Calculated properties

When polar orthorhombic (Pca21) ZrO<sub>2</sub> with Ga on 3.12% of the cation sites and V on 3.12% of the cation sites (fully relaxed at zero stress, one Zr<sub>30</sub>GaVO<sub>64</sub> special quasirandom structure, uniform switching path that exchanges the polar and spacer layers) is calculated with DFT (PBEsol) (remark: the same calculation in r2SCAN+rVV10 missed its lab check; real films switch at far lower fields), the ideal coercive field from the steepest point of the switching energy profile, forward is 6.6 MV/cm and the ideal coercive field from the steepest point of the switching energy profile, backward is 6.1 MV/cm.
When polar orthorhombic (Pca21) Hf0.5Zr0.5O2 with Y on 9.38% of the cation sites and V on 9.38% of the cation sites (stress-free, one quasi-random Hf13Zr13Y3V3O64 cell, uniform polarization reversal with oxygen crossing the cation planes, through Pbcm) is calculated with DFT (r2SCAN) (remark: the same calculation in r2SCAN+rVV10 missed its lab check; the polar phase is strongly distorted; real films switch at far lower fields), the ideal coercive field from the steepest point of the switching energy profile, forward is 15.1 MV/cm and the ideal coercive field from the steepest point of the switching energy profile, backward is 10.5 MV/cm.
We ran r2SCAN+rVV10 on polar orthorhombic (Pca21) Hf<sub>0.5</sub>Zr<sub>0.5</sub>O<sub>2</sub> with Al on 3.12% of the cation sites and H on 1.56% of the anion sites (stress-free, single Zr<sub>16</sub>Hf<sub>15</sub>AlO<sub>63</sub>H special quasirandom structure, collective polarization reversal through the nonpolar tetragonal intermediate) (remark: this method missed its lab check; real films switch at far lower fields) and found that its ideal coercive field from the steepest point of the switching energy profile, forward is 13.7 MV/cm and its ideal coercive field from the steepest point of the switching energy profile, backward is 10.5 MV/cm.
When (B, La)-codoped w-AlN with B on 8.33% and La on 8.33% of cation sites (cell relaxed to zero stress, single Al<sub>40</sub>B<sub>4</sub>La<sub>4</sub>N<sub>48</sub> SQS, all units switched together via the layered hexagonal phase) is calculated with DFT (PBEsol) (remark: the same calculation in r2SCAN+rVV10 missed its lab check; real films switch at far lower fields), the ideal coercive field from the steepest point of the switching energy profile, forward is 31.1 MV/cm and the ideal coercive field from the steepest point of the switching energy profile, backward is 33.6 MV/cm.
When polar orthorhombic (Pca21) HfO<sub>2</sub> with Al on 3.12% of the cation sites and P on 3.12% of the cation sites (fully relaxed, one Hf<sub>30</sub>AlPO<sub>64</sub> SQS, uniform shift-across (SA) switching path through Pbcm, O passing through the cation planes) is calculated with r2SCAN+rVV10 (remark: this method missed its lab check; a more distorted form of the stress-free polar phase is lower; real films switch at far lower fields), the ideal coercive field from the steepest point of the switching energy profile, forward is 33.9 MV/cm and the ideal coercive field from the steepest point of the switching energy profile, backward is 34.8 MV/cm.
We ran DFT (r2SCAN) on polar orthorhombic (Pca21) HfO<sub>2</sub> with La on 6.25% of the cation sites and Ta on 6.25% of the cation sites (ε = 0% (biaxial), (001) film, Hf<sub>28</sub>La<sub>2</sub>Ta<sub>2</sub>O<sub>64</sub> SQS supercell, uniform P reversal, oxygen moving across the cation planes via a Pbcm structure) (remark: the same calculation in r2SCAN+rVV10 missed its lab check; real films switch at far lower fields) and found that its ideal coercive field from the steepest point of the switching energy profile, forward is 18.3 MV/cm and its ideal coercive field from the steepest point of the switching energy profile, backward is 17.7 MV/cm.
We ran DFT (LDA) on (Zn, Zr)-codoped w-AlN with Zn on 16.7% and Zr on 16.7% of cation sites ((0001) film, -3% biaxial strain, Al<sub>32</sub>Zn<sub>8</sub>Zr<sub>8</sub>N<sub>48</sub> SQS cell, homogeneous polarization switching via the h-BN-like structure) (remark: the same calculation in r2SCAN+rVV10 missed its lab check; real films switch at far lower fields) and found that its ideal coercive field from the steepest point of the switching energy profile, forward is 40.8 MV/cm and its ideal coercive field from the steepest point of the switching energy profile, backward is 39.7 MV/cm.
We ran DFT (PBEsol) on polar orthorhombic (Pca21) Hf<sub>0.5</sub>Zr<sub>0.5</sub>O<sub>2</sub> with Si on 3.12% of the cation sites and Ce on 3.12% of the cation sites (fully relaxed at zero stress, one Hf<sub>15</sub>Zr<sub>15</sub>SiCeO<sub>64</sub> special quasirandom structure, uniform switching path that exchanges the polar and spacer layers) (remark: the same calculation in r2SCAN+rVV10 missed its lab check; another path to the same state is lower; real films switch at far lower fields) and found that its ideal coercive field from the steepest point of the switching energy profile, forward is 12.5 MV/cm and its ideal coercive field from the steepest point of the switching energy profile, backward is 13.8 MV/cm.
When wurtzite AlN with Mg on 16.7% of the cation sites and Zr on 16.7% of the cation sites ((0001) film at -2% biaxial strain, one quasi-random Al32Mg8Zr8N48 cell, uniform polarization reversal through the layered hexagonal structure) is calculated with DFT (PBEsol) (remark: the same calculation in r2SCAN+rVV10 missed its lab check; real films switch at far lower fields), the ideal coercive field from the steepest point of the switching energy profile, forward is 29.8 MV/cm and the ideal coercive field from the steepest point of the switching energy profile, backward is 29.1 MV/cm.
When polar orthorhombic (Pca21) Hf0.5Zr0.5O2 with Ba on 6.25% of the cation sites and Ta on 12.5% of the cation sites (stress-free, one quasi-random Hf13Zr13Ta4Ba2O64 cell, uniform polarization reversal through the tetragonal structure) is calculated with DFT (PBEsol) (remark: the same calculation in r2SCAN+rVV10 missed its lab check; real films switch at far lower fields), the ideal coercive field from the steepest point of the switching energy profile, forward is 10.9 MV/cm and the ideal coercive field from the steepest point of the switching energy profile, backward is 13.2 MV/cm.
We ran r2SCAN+rVV10 on polar orthorhombic (Pca21) Hf<sub>0.5</sub>Zr<sub>0.5</sub>O<sub>2</sub> with Ba on 6.25% of the cation sites and Nb on 12.5% of the cation sites (fully relaxed, one Hf<sub>13</sub>Zr<sub>13</sub>Nb<sub>4</sub>Ba<sub>2</sub>O<sub>64</sub> SQS, uniform shift-across (SA) switching path through Pbcm, O passing through the cation planes) (remark: this method missed its lab check; real films switch at far lower fields) and found that its ideal coercive field from the steepest point of the switching energy profile, forward is 12.4 MV/cm and its ideal coercive field from the steepest point of the switching energy profile, backward is 14.0 MV/cm.
We ran DFT (r2SCAN) on (Ca, Ge)-codoped w-AlN with Ca on 4.17% and Ge on 4.17% of cation sites (cell relaxed to zero stress, single Al<sub>44</sub>Ca<sub>2</sub>Ge<sub>2</sub>N<sub>48</sub> SQS, all units switched together via the layered hexagonal phase) (remark: the same calculation in r2SCAN+rVV10 missed its lab check; real films switch at far lower fields) and found that its ideal coercive field from the steepest point of the switching energy profile, forward is 33.3 MV/cm and its ideal coercive field from the steepest point of the switching energy profile, backward is 33.6 MV/cm.
When (Mg, Zr)-codoped w-Al<sub>0.75</sub>Sc<sub>0.25</sub>N with Mg on 4.17% and Zr on 4.17% of cation sites (cell relaxed to zero stress, single Al<sub>32</sub>Sc<sub>12</sub>Zr<sub>2</sub>Mg<sub>2</sub>N<sub>48</sub> SQS, all units switched together via the layered hexagonal phase) is calculated with DFT (PBEsol) (remark: the same calculation in r2SCAN+rVV10 missed its lab check; real films switch at far lower fields), the ideal coercive field from the steepest point of the switching energy profile, forward is 9.6 MV/cm and the ideal coercive field from the steepest point of the switching energy profile, backward is 8.7 MV/cm.
When Si/C co-substituted wurtzite Al<sub>0.67</sub>Sc<sub>0.33</sub>N (8.33% of cation sites Si, 8.33% of anion sites C) (cell relaxed to zero stress, single Al<sub>28</sub>Sc<sub>16</sub>Si<sub>4</sub>C<sub>4</sub>N<sub>44</sub> SQS, all units switched together via the layered hexagonal phase) is calculated with r2SCAN+rVV10 (remark: this method missed its lab check; real films switch at far lower fields), the ideal coercive field from the steepest point of the switching energy profile, forward is 15.5 MV/cm and the ideal coercive field from the steepest point of the switching energy profile, backward is 15.0 MV/cm.
We ran DFT (PBEsol) on o-ZrO<sub>2</sub> (Pca2₁, polar) with 3.12% of O sites vacant and uncompensated ((111)-oriented film under -2% in-plane biaxial strain, Zr<sub>32</sub>O<sub>62</sub> cell, homogeneous polarization reversal in which the polar layers become spacers and the spacers become polar) (remark: the same calculation in r2SCAN+rVV10 missed its lab check; real films switch at far lower fields) and found that its ideal coercive field from the steepest point of the switching energy profile, forward is 9.6 MV/cm and its ideal coercive field from the steepest point of the switching energy profile, backward is 6.6 MV/cm.
We ran DFT (PBEsol) on polar Pca2₁ HfO<sub>2</sub> containing Gd on 6.25% of cation sites together with compensating O-site vacancies on 1.56% of O sites (film orientation (111), biaxial strain -1%, one Hf<sub>30</sub>Gd<sub>2</sub>O<sub>63</sub> SQS, switching path: uniform, via tetragonal) (remark: the same calculation in r2SCAN+rVV10 missed its lab check; real films switch at far lower fields) and found that its ideal coercive field from the steepest point of the switching energy profile, forward is 13.9 MV/cm and its ideal coercive field from the steepest point of the switching energy profile, backward is 11.1 MV/cm.
We ran DFT (PBEsol) on (Sr, Zr)-codoped w-AlN with Sr on 25% and Zr on 25% of cation sites (cell relaxed to zero stress, single Al<sub>24</sub>Sr<sub>12</sub>Zr<sub>12</sub>N<sub>48</sub> SQS, all units switched together via the layered hexagonal phase) (remark: the same calculation in r2SCAN+rVV10 missed its lab check; real films switch at far lower fields) and found that its ideal coercive field from the steepest point of the switching energy profile, forward is 25.5 MV/cm and its ideal coercive field from the steepest point of the switching energy profile, backward is 16.4 MV/cm.
When o-ZrO<sub>2</sub> (Pca2_1) anion-codoped with N (1.56% of the anion sites) and Cl (1.56% of the anion sites) (mechanically free Zr<sub>32</sub>O<sub>62</sub>NCl cell, single-domain switching by way of Pbcm, oxygen traversing the cation layers) is calculated with DFT (PBEsol) (remark: the same calculation in r2SCAN+rVV10 missed its lab check; real films switch at far lower fields), the ideal coercive field from the steepest point of the switching energy profile, forward is 13.5 MV/cm and the ideal coercive field from the steepest point of the switching energy profile, backward is 13.4 MV/cm.
When (Na, Ga)-codoped w-ZnO with Na on 16.7% and Ga on 16.7% of cation sites (cell relaxed to zero stress, single Zn<sub>32</sub>Na<sub>8</sub>Ga<sub>8</sub>O<sub>48</sub> SQS, all units switched together via the layered hexagonal phase) is calculated with DFT (PBEsol) (remark: the same calculation in r2SCAN+rVV10 missed its lab check; real films switch at far lower fields), the ideal coercive field from the steepest point of the switching energy profile, forward is 15.8 MV/cm and the ideal coercive field from the steepest point of the switching energy profile, backward is 15.8 MV/cm.
We ran r2SCAN+rVV10 on polar orthorhombic (Pca21) HfO<sub>2</sub> with Ba on 3.12% of the cation sites and Nb on 6.25% of the cation sites (fully relaxed at zero stress, one Hf<sub>29</sub>Nb<sub>2</sub>BaO<sub>64</sub> special quasirandom structure, uniform switching path that exchanges the polar and spacer layers) (remark: this method missed its lab check; another path to the same state is lower; real films switch at far lower fields) and found that its ideal coercive field from the steepest point of the switching energy profile, forward is 14.0 MV/cm and its ideal coercive field from the steepest point of the switching energy profile, backward is 11.9 MV/cm.
When polar orthorhombic (Pca21) Hf0.5Zr0.5O2 with Ba on 3.12% of the cation sites and compensating vacancies on 1.56% of the O sites ((001) film at -3% biaxial strain, one quasi-random Zr16Hf15BaO63 cell, uniform polarization reversal with the polar and spacer layers swapping roles) is calculated with DFT (LDA) (remark: the same calculation in r2SCAN+rVV10 missed its lab check; real films switch at far lower fields), the ideal coercive field from the steepest point of the switching energy profile, forward is 13.2 MV/cm and the ideal coercive field from the steepest point of the switching energy profile, backward is 9.6 MV/cm.
When polar Pca2₁ Hf<sub>0.5</sub>Zr<sub>0.5</sub>O<sub>2</sub> containing Ca on 6.25% of cation sites together with compensating O-site vacancies on 3.12% of O sites (ε = +2% (biaxial), (111) film, Hf<sub>15</sub>Zr<sub>15</sub>Ca<sub>2</sub>O<sub>62</sub> SQS supercell, uniform P reversal, oxygen moving across the cation planes via a Pbcm structure) is calculated with DFT (LDA) (remark: the same calculation in r2SCAN+rVV10 missed its lab check; real films switch at far lower fields), the ideal coercive field from the steepest point of the switching energy profile, forward is 19.7 MV/cm and the ideal coercive field from the steepest point of the switching energy profile, backward is 18.9 MV/cm.
When (Zn, Ti)-codoped w-Al<sub>0.67</sub>Sc<sub>0.33</sub>N with Zn on 8.33% and Ti on 8.33% of cation sites (cell relaxed to zero stress, single Al<sub>24</sub>Sc<sub>16</sub>Ti<sub>4</sub>Zn<sub>4</sub>N<sub>48</sub> SQS, all units switched together via the layered hexagonal phase) is calculated with DFT (PBEsol) (remark: the same calculation in r2SCAN+rVV10 missed its lab check; real films switch at far lower fields), the ideal coercive field from the steepest point of the switching energy profile, forward is 4.0 MV/cm and the ideal coercive field from the steepest point of the switching energy profile, backward is 3.0 MV/cm.
We ran DFT (LDA) on polar Pca2₁ HfO<sub>2</sub> containing La on 6.25% of cation sites together with compensating O-site vacancies on 1.56% of O sites (ε = 0% (biaxial), (111) film, Hf<sub>30</sub>La<sub>2</sub>O<sub>63</sub> SQS supercell, uniform P reversal, oxygen moving across the cation planes via a Pbcm structure) (remark: the same calculation in r2SCAN+rVV10 missed its lab check; real films switch at far lower fields) and found that its ideal coercive field from the steepest point of the switching energy profile, forward is 19.4 MV/cm and its ideal coercive field from the steepest point of the switching energy profile, backward is 18.3 MV/cm.
When polar orthorhombic (Pca21) HfO<sub>2</sub> with Ca on 3.12% of the cation sites and W on 3.12% of the cation sites (fully relaxed, one Hf<sub>30</sub>CaWO<sub>64</sub> SQS, uniform shift-across (SA) switching path through Pbcm, O passing through the cation planes) is calculated with r2SCAN+rVV10 (remark: this method missed its lab check; real films switch at far lower fields), the ideal coercive field from the steepest point of the switching energy profile, forward is 18.7 MV/cm and the ideal coercive field from the steepest point of the switching energy profile, backward is 19.6 MV/cm.
We ran DFT (PBEsol) on wurtzite-type Zn<sub>0.67</sub>Mg<sub>0.33</sub>O containing Zr at 4.17% of cation sites and charge-balancing cation vacancies at 4.17% of cation sites (cell relaxed to zero stress, single Zn<sub>28</sub>Mg<sub>16</sub>Zr<sub>2</sub>O<sub>48</sub> SQS, all units switched together via the layered hexagonal phase) (remark: the same calculation in r2SCAN+rVV10 missed its lab check; real films switch at far lower fields) and found that its ideal coercive field from the steepest point of the switching energy profile, forward is 6.1 MV/cm and its ideal coercive field from the steepest point of the switching energy profile, backward is 6.7 MV/cm.
When polar Pca2₁ Hf<sub>0.5</sub>Zr<sub>0.5</sub>O<sub>2</sub> containing Be on 3.12% of cation sites together with compensating O-site vacancies on 1.56% of O sites ((111) film with ε<sub>xx</sub> = ε<sub>yy</sub> = -2% in the film plane, one Zr<sub>16</sub>Hf<sub>15</sub>BeO<sub>63</sub> SQS supercell, homogeneous reversal, former spacer layers carrying the polarization afterwards and former polar layers acting as spacers) is calculated with DFT (r2SCAN) (remark: the same calculation in r2SCAN+rVV10 missed its lab check; real films switch at far lower fields), the ideal coercive field from the steepest point of the switching energy profile, forward is 8.9 MV/cm and the ideal coercive field from the steepest point of the switching energy profile, backward is 5.6 MV/cm.
When polar orthorhombic (Pca21) ZrO2 with Sc on 3.12% of the cation sites and H on 1.56% of the anion sites (stress-free, one quasi-random Zr31ScO63H cell, uniform polarization reversal with oxygen crossing the cation planes, through Pbcm) is calculated with DFT (LDA) (remark: the same calculation in r2SCAN+rVV10 missed its lab check; real films switch at far lower fields), the ideal coercive field from the steepest point of the switching energy profile, forward is 14.1 MV/cm and the ideal coercive field from the steepest point of the switching energy profile, backward is 14.1 MV/cm.
We ran r2SCAN+rVV10 on hexagonal wurtzite ZnO having Li on 4.17% of its cation sites and compensating vacancies on 2.08% of its O sites (cell relaxed to zero stress, single Zn<sub>46</sub>Li<sub>2</sub>O<sub>47</sub> SQS, all units switched together via the layered hexagonal phase) (remark: this method missed its lab check; real films switch at far lower fields) and found that its ideal coercive field from the steepest point of the switching energy profile, forward is 16.4 MV/cm and its ideal coercive field from the steepest point of the switching energy profile, backward is 15.9 MV/cm.
We ran r2SCAN+rVV10 on polar orthorhombic (Pca21) HfO2 with Ti on 6.25% of the cation sites ((001) film at +1% biaxial strain, one quasi-random Hf30Ti2O64 cell, uniform polarization reversal with the polar and spacer layers swapping roles) (remark: this method missed its lab check; the path passes a structure below both polar states; real films switch at far lower fields) and found that its ideal coercive field from the steepest point of the switching energy profile, forward is 31.6 MV/cm and its ideal coercive field from the steepest point of the switching energy profile, backward is 28.3 MV/cm.
We ran r2SCAN+rVV10 on polar orthorhombic (Pca21) HfO<sub>2</sub> with Mg on 3.12% of the cation sites and Nb on 6.25% of the cation sites (fully relaxed, one Hf<sub>29</sub>Nb<sub>2</sub>MgO<sub>64</sub> SQS, uniform shift-across (SA) switching path through Pbcm, O passing through the cation planes) (remark: this method missed its lab check; real films switch at far lower fields) and found that its ideal coercive field from the steepest point of the switching energy profile, forward is 16.8 MV/cm and its ideal coercive field from the steepest point of the switching energy profile, backward is 16.9 MV/cm.
When polar Pca2₁ Hf<sub>0.5</sub>Zr<sub>0.5</sub>O<sub>2</sub> containing Zn on 3.12% of cation sites together with compensating O-site vacancies on 1.56% of O sites (film orientation (001), biaxial strain 0%, one Zr<sub>16</sub>Hf<sub>15</sub>ZnO<sub>63</sub> SQS, switching path: uniform, via tetragonal) is calculated with r2SCAN+rVV10 (remark: this method missed its lab check; real films switch at far lower fields), the ideal coercive field from the steepest point of the switching energy profile, forward is 10.9 MV/cm and the ideal coercive field from the steepest point of the switching energy profile, backward is 10.3 MV/cm.